DFT results

| Formula | Symmetry | System | Theory | Minimum K–As interatomic distance in charge state +1 [Å] | K displacement from the ideal lattice site, charge state +1 [Å] | Minimum K–As interatomic distance in charge state -1 [Å] | K displacement from the ideal lattice site, charge state -1 [Å] | Minimum K–As interatomic distance in charge state -2 [Å] | K displacement from the ideal lattice site, charge state -2 [Å] |
|---|---|---|---|---|---|---|---|---|---|
| CuAu-ordered AlAs2Ga | P-4m2 | K substitutional on Ga, alloy with an ordered atomic arrangement | r²SCAN | 2.90 | 0.97 | 2.87 | 0.98 | 2.91 | 0.90 |